First-principles data

NaSnP (P63mc)
functional: HSE06
theoretical minimum direct energy gap: 1.51 eV

monoclinic BiCr3S6 (bismuth chromium sulfide) (C2/m)
functional: r2SCAN+rVV10
theoretical minimum direct energy gap: 0.79 eV

orthorhombic Ta3O7F (Cmm2)
functional: r2SCAN+rVV10
E_form: -3.20 eV/atom

orthorhombic Zn2VN3 (zinc vanadium nitride) (Cmc21)
functional: r2SCAN
m*_DOS,e: 0.85 m_e
electron effective mass in the lightest direction: 0.69 m_e
maximum directional electron effective mass: 1.08 m_e
vertical energy gap from the conduction band edge to the next band up: 0.61 eV
DOS effective mass md* for holes: 2.13 m_e
minimum eigenvalue of the hole effective-mass tensor: 0.69 m_e

rhombohedral LiSm(CO3)2 (R-3)
functional: r2SCAN
E_form: -2.26 eV/atom

Zr6OsIn2 (P-62m)
functional: r2SCAN
cell volume per atom: 22.1 Å3/atom

ZrICl (C2/m)
functional: r2SCAN
E_form: -1.48 eV/atom

BaHg2In6 (P4/mmm)
functional: r2SCAN+rVV10
ρ: 8.29 g/cm³
energy above the convex hull of competing phases: 65 meV/atom
E_coh per atom: 2.41 eV/atom
density of states at the Fermi level: 0.50 per eV per atom

orthorhombic Y4Pt3Si (yttrium platinum silicide) (Pmc21)
functional: r2SCAN
net spin moment: 0.00 μ_B/atom

trigonal Li2SnS2 (lithium tin sulfide) (P-3m1)
functional: r2SCAN
theoretical energy gap: 1.68 eV

hexagonal Zr-Ag-Sn compound Zr5AgSn3 (P63/mcm)
functional: PBEsol, Reuss's bound at 300 K
bulk modulus in the Reuss approximation at 300 K calculated with the PBEsol functional: 114.2 GPa

ICl3 (P-1)
functional: r2SCAN+rVV10 with independent particles and HSE06's gap, where absorption reaches 1 per μm
remark: by direct transitions alone, 0.60 eV above the indirect gap
photon energy at which the absorption coefficient reaches 1 μm⁻¹: 3.19 eV

CsAg2PS4 (C2/c)
functional: DD-r2SCANH with spin-orbit coupling
DD-r2SCANH minimum direct gap minus fundamental gap: 0.25 eV

orthorhombic LiTi6Nb3O20 (lithium titanium niobium oxide) (Cmm2)
functional: r2SCAN
ρ: 4.57 g/cm³
energy above the convex hull of competing phases: 29 meV/atom
E_coh per atom: 6.64 eV/atom

monoclinic NaLiZnBr4 (sodium lithium zinc bromide) (Pc)
functional: r2SCAN+rVV10
maximum thickness-mode coupling k_t² for longitudinal bulk acoustic waves: 14.5 %
largest e33 over all crystal orientations: 0.37 C/m2
maximum e31,f: 0.41 C/m2
largest ratio of the squared effective piezoelectric coefficient e31,f to the absolute permittivity: 3.3 GPa
hydrostatic piezoelectric charge coefficient: 1.0 pC/N
max. thickness-shear k²: 34.3 %

orthorhombic Rb5K7Se6 (rubidium potassium selenide) (Amm2)
functional: r2SCAN+rVV10
cell volume per atom: 35.6 Å3/atom

orthorhombic K4ZrTe3Se (Pnma)
functional: r2SCAN
E_form: -1.32 eV/atom

trigonal Na3ZrN2 (sodium zirconium nitride) (P-3m1)
functional: r2SCAN
E_form: -0.69 eV/atom

Cu3Au-type HfPt3
functional: phonons alone in r2SCAN, at 300 K
electron mean free path λ at 300 K (r2SCAN): 119.4 nm

Mo3BeC4 (R-3m)
functional: r2SCAN
cell volume per atom: 9.6 Å3/atom

orthorhombic Hf-Ta-Mo compound HfTaMo (Imma)
functional: PBEsol with the coupling to phonons
Sommerfeld constant γ: 10.27 mJ/(mol K²)

K2MgPd2 (P4/nmm), wavelength: 633, thickness: 10
functional: r2SCAN
b* component in CIE L*a*b* color space: 6
C* (CIE L*C*h): 6
flat-surface absorptance averaged over the solar spectrum: 38 %
visible light transmission (VLT) at 10 nm film thickness: 61 %
width of the photon-energy range with indefinite permittivity: 0.00 eV
absolute reflectance anisotropy between polarizations at 633 nm: 6 points

L12 TiPd3 (Pm-3m)
functional: r2SCAN
lowest principal value of ρe-ph at 300 K from the r2SCAN functional: 12.84 μΩ cm
maximum-to-minimum directional resistivity ratio from the r²SCAN functional: 1
phonon contribution to the resistivity at 77 K (Ziman formula, r2SCAN meta-GGA): 1.78 μΩ cm
r2SCAN phonon-limited TCR at 300 K: 0.37 % per K
Drude mean free time of electrons at 300 K from the r2SCAN functional: 53.1 fs
r2SCAN plasma frequency: 2.68 eV

Tl2Pd5Se6 (R-3m)
functional: PBEsol
ρ: 8.38 g/cm³
density of states at the Fermi level: 0.25 per eV per atom